DFT results

According to r2SCAN+D3(BJ)-ATM, ordered Sc0.5In0.5N(11-20) surface (P3m1, No. 156) (slab thickness = 5.3 Å) (remark: doubtful: it includes the strain energy of another functional's geometry) has a surface energy γ of 1.80 J/m².
At the PET-OMat-S (machine-learned potential) level, C14 TiZn2(10-10) surface (P63/mmc, No. 194) (slab thickness = 4.3 Å) shows a surface energy γ of 1.43 J/m².
According to GGA-PBEsol, alpha-HGaO2(010) surface (slab thickness = 7.4 Å) has a surface energy γ of 1.37 J/m².
According to HSE06 hybrid DFT, TaO(110) surface (Pm-3m, No. 221) (slab thickness = 12.8 Å) (remark: doubtful: it includes the strain energy of another functional's geometry) has a surface energy γ of 2.93 J/m².
According to GGA-PBEsol, La6IrCo(10-10) surface (R-3, No. 148) (slab thickness = 5.9 Å) has a surface energy γ of 0.54 J/m².
According to HSE06 hybrid DFT, MgCoAs(010) surface (Pnma, No. 62) (slab thickness = 7.9 Å) (remark: doubtful: it includes the strain energy of another functional's geometry) has a surface energy γ of 1.16 J/m².
According to MACE-MPA-0 (machine-learned potential), BaAu(100) surface (Pnma, No. 62) (slab thickness = 4.1 Å) has a surface energy γ of 0.38 J/m².
At the CHGNet 0.3.0 (machine-learned potential) level, V8AlGe2(001) surface (C2/m, No. 12) (slab thickness = 16.8 Å) shows a surface energy γ of 1.93 J/m².
At the mBEEF level, Ag2In3(100) surface (P4/mbm, No. 127) (slab thickness = 7.5 Å) (remark: doubtful: it includes the strain energy of another functional's geometry) shows a surface energy γ of 0.37 J/m².
At the GGA-PBEsol level, the (110) surface of Ir3Pt (P4/mmm) (3.8 Å film) shows a surface energy γ of 2.99 J/m².
At the GGA-PBEsol level, Sc3Mo4(100) surface (I4/mmm, No. 139) (slab thickness = 4.8 Å) shows a surface energy γ of 2.26 J/m².
According to r2SCAN meta-GGA, YCo2Ga2(100) surface (I4/mmm, No. 139) (slab thickness = 8.0 Å) has a surface energy γ of 1.92 J/m².
At the PET-OMat-S (machine-learned potential) level, MnFe2Ni3(110) surface (Amm2, No. 38) (slab thickness = 7.4 Å) shows a surface energy γ of 2.36 J/m².
According to PET-MAD-S 1.6 (machine-learned potential), YPo(001) surface (Fm-3m, No. 225) (slab thickness = 6.2 Å) has a surface energy γ of 0.06 J/m².
According to HSE06 hybrid DFT, the (001) surface of LaSe2 (P21/c) (16.8 Å film) has a surface energy γ of 0.69 J/m².
According to r2SCAN meta-GGA, WPt3Cu2(101) surface (P4/mmm, No. 123) (slab thickness = 10.7 Å) has a surface energy γ of 2.14 J/m².
According to optPBE-vdW, InGa2As2Sb(010) surface (Cm, No. 8) (slab thickness = 6.3 Å) (remark: doubtful: it includes the strain energy of another functional's geometry) has a surface energy γ of 0.59 J/m².
At the r2SCAN+SOC level, the (110) surface of HfTi2C2N (I4mm) (8.8 Å film) shows a surface energy γ of 1.50 J/m².
At the GGA-PBEsol level, Ti3Se4(010) surface (C2/m, No. 12) (slab thickness = 6.9 Å) shows a surface energy γ of 0.91 J/m².
At the BLYP level, the (010) surface of Mg2ZnSi (Amm2) (7.8 Å film) (remark: doubtful: it includes the strain energy of another functional's geometry) shows a surface energy γ of 0.57 J/m².
According to mBEEF, the (001) surface of BiGaO3 (P21/c) (3.8 Å film) (remark: doubtful: it includes the strain energy of another functional's geometry) has a surface energy γ of 0.32 J/m².
According to HSE03, Mn2TiS4(010) surface (C2/m, No. 12) (slab thickness = 8.2 Å) (remark: doubtful: it includes the strain energy of another functional's geometry) has a surface energy γ of 0.12 J/m².
At the r2SCAN+D3(BJ)-ATM level, BaSrGe3(100) surface (Cmcm, No. 63) (slab thickness = 9.7 Å) shows a surface energy γ of 0.94 J/m².
According to PET-OMAD-S (machine-learned potential), the (100) surface of CaRhSb2 (P4/nmm) (8.6 Å film) has a surface energy γ of 0.68 J/m².